Simulation summary

Task: estimate the r2SCAN on r2SCAN+rVV10 geometries result for the adsorbed product of the step O-H* + SiPh(OMe)3 → O-SiPh(OMe)2* + MeOH on hydroxylated (-111) face of monoclinic-phase HfO2 bearing 2.3 terminal and 2.3 bridging OH groups per square nanometer (coverage = 0.76/nm2) (remark: the product may have lower forms).
Answer: vacuum level (VL) shift due to the adsorbate, referenced to the adsorbate-free surface -0.34 eV

Q: What does GGA-PBEsol give for the boron-vacancy pair (B(Y)–V(Y)) in C-type Y2O3 (minimum-energy geometry along the jump path) (remark: a rival form or path lies close; not checked against measurements)?
A: The lowest principal value of the force dipole tensor at defect charge q = -3, Fermi level at the top of the valence band (positive when it dilates the crystal) is -3.4 eV, the elastic dipole P_mid (intermediate eigenvalue, positive for outward expansion of the crystal), charge -3, E_F = VBM is 2.9 eV and the largest eigenvalue of the defect force-dipole tensor at charge -3, with the Fermi level at the valence band edge (positive when the defect expands the lattice) is 20.6 eV.

Q: What does rev-vdW-DF2 give for a single Sn impurity on a subsurface Co site 4.0 Å deep in ferromagnetic Co(0001)?
A: The Sn height above the topmost atoms of the clean surface is -3.90 Å, the shift of Sn from its lattice site is 0.06 Å, the closest tin–cobalt contact distance is 2.55 Å, the partial charge on Sn from Bader analysis is 0.38 e, the change in the slab's magnetic moment is -3.2 μB and the maximum host-atom displacement Δr_max is 0.17 Å.

Q: What does scalar-relativistic r2SCAN give for a pair of neutral Mn and Hg atoms in vacuum (lowest electronic state found, unrestricted calculation)?
A: The ⟨S²⟩ value at R = 1.3 Å is 8.76, the ⟨S²⟩ value at R = 1.4 Å is 8.76, the ⟨S²⟩ value at R = 1.5 Å is 15.76, the ⟨S²⟩ value at R = 1.6 Å is 9.25, the ⟨S²⟩ value at R = 1.8 Å is 9.11 and the ⟨S²⟩ value at R = 2 Å is 9.08.

Task: estimate the HSE06 on r2SCAN geometries result for a Ga atom (bonded to 5 O; 2.79 Å from the defect) at interstitial H (charge +1; as a hydroxyl; nearest metals In at 2.6 Å, Ga at 2.6 Å, In at 2.7 Å, Ga at 2.8 Å and In at 2.8 Å) in In-Ga-Zn oxide (amorphous, 2:1:1 metal atomic ratio) (remark: such values missed their lab check; a learned potential made the glass).
Answer: quadrupole interaction constant C_Q of the ⁷¹Ga nucleus 12.3 MHz

Task: estimate the harmonic transition-state theory on RPBE//rev-vdW-DF2 result for the surface reaction HCl_ad → Cl_ad + H_ad on Rh(111) in the presence of 6.0 preadsorbed N per nm² (surface cell area 1.01 nm²) (remark: the layer has a lower arrangement that the search missed; the layer rearranges into a lower form than its reference; any barrier to entering the layer is left out).
Answer: log10 of the reactive sticking probability at 300 °C, assuming no blocking by the layer -2.5

Task: estimate the ωB97M-V//PBE0-D3(BJ) result for the gas-phase reaction Zr(nPr)(OMe)3 → ZrH(OMe)3 + propene (remark: not checked against measurements).
Answer: enthalpy change of the reaction at 298 K 103.2 kJ mol⁻¹, Δ_rG (298 K, 1 bar) 56 kJ mol⁻¹, Δ_rG (500 K, 1 bar) 21 kJ mol⁻¹ and Δ_rG (700 K, 1 bar) -14 kJ mol⁻¹

Q: What does scalar-relativistic ωB97M-V give for a pair of neutral Na and As atoms in vacuum (lowest state identified, atoms colliding head-on, vs. initial relative kinetic energy) (remark: not checked against measurements)?
A: The minimum interatomic separation R_min in a collision at 1000 eV is 0.4485 Å and the minimum interatomic separation R_min in a collision at 3000 eV is 0.2957 Å.

Task: estimate the r²SCAN result for an O atom (bonded to 2 In and 1 Ga at 1.86 to 2.16 Å) in amorphous InGaZnO4 of low density (5.24 g/cm³) (defect-free, quenched sample 7) (remark: such values missed their lab check; a learned potential made the glass).
Answer: oxygen-17 quadrupolar coupling C_Q 5.71 MHz and EFG asymmetry parameter η 0.22

Task: estimate the LAK ΔSCF on r2SCAN geometries result for a Ga atom (with a share of the trapped electrons; neighbours O at 1.85, 1.89 and 1.97 Å; nearest metal In at 2.64 Å; 1.71 Å from the defect) at an O vacancy (charge 0; the missing O was bonded to 3 In and 1 Ga; nearest metals Ga at 1.7 Å, In at 2.2 Å, In at 2.5 Å, In at 2.6 Å and Zn at 3.1 Å) in amorphous In-Ga-Zn oxide (In:Ga:Zn = 1:3:2) (remark: not checked against measurements; a learned potential made the glass).
Answer: Ga 2p chemical shift in binding energy, referenced to the average of all Ga sites in the defect-free film -0.82 eV

Q: What does ωB97X-D3(BJ) give for gaseous SOCl2⁺ (doublet, cation of: thionyl chloride)?
A: The r(S-O) is 1.427 Å, the distance from the sulfur centre to a ligand chlorine atom is 1.948 Å, the Cl–S–Cl angle is 107 deg and the Cl–S–O angle is 115 deg.

Task: estimate the PBE0-D3(BJ)//ωB97X-D3(BJ) result for the gas-phase ion-pair formation e⁻ + [InH3]2 → InH3⁺ (as loosely held pieces) + InH3⁻ + e⁻ (remark: not checked against measurements).
Answer: 0 K thermochemical threshold energy 9.85 eV